{"compound": "SrCaO2", "space_group": "P-3m1", "method": "MACE-MPA-0 (machine-learned potential)", "energy relative to the P-3m1 order with 25% unlike pairs [meV/atom]": -0.497}